DFT results

formula	case	method	remark	reaction energy (each species adsorbed separately) [eV]
reaction Ni(cyclo[CCHCHCHCH])(NO)* → Ni(NO)* + cyclo[CCHCHCHCH]* on Ni/Si-terminated NiSi(010) (axes b < a < c)	-	rev-vdW-DF2	this method puts whole depositions too far uphill; an adsorbate's ring lies on the surface, and has nearly left its metal	-0.06
the reaction CH3OH* → CH3* + OH* on Mo(321) precovered with 7.2 Cl per nm²	1.11 nm² cell	optB88-vdW//rev-vdW-DF2	not checked against measurements	-1.45
reaction cyclo[CH2CH2CH2CHCHCH]* → chd* + H* on Si/Ti-terminated C54-TiSi2(131) (axes a < b < c)	chd: 1,3-cyclohexadiene	RPBE//rev-vdW-DF2	not checked against measurements	0.32
SiHCl3* → SiHCl2* + Cl* on Co/Si-terminated CoSi(100) with 3.4 preadsorbed CH2CHCH2 per nm²	1.17 nm² cell	optB88-vdW//rev-vdW-DF2	not checked against measurements; the layer rearranges into a higher form than its reference, and a lower one may exist	-0.34
reaction N2H4* → 2 NH2* on Ru(0001) precovered with 1.3 hfac per nm²	1.59 nm² cell, hfac: hexafluoroacetylacetonate	optB88-vdW//rev-vdW-DF2	not checked against measurements	-1.03
CH3OH(ads) → CH2OH(ads) + H(ads) on Ir(211) at a CO precoverage of 9.1 nm⁻²	1.09 nm² cell	optB88-vdW//rev-vdW-DF2	not checked against measurements; the layer rearranges into a higher form than its reference, and a lower one may exist	0.38
elementary step CCHCHCHO* + O* → CCHCHCO* + OH* on Pt(111)	-	rev-vdW-DF2	not checked against measurements	-0.43
PH* → H* + P* on Rh(100)	-	r²SCAN+rVV10//rev-vdW-DF2	not checked against measurements	-0.43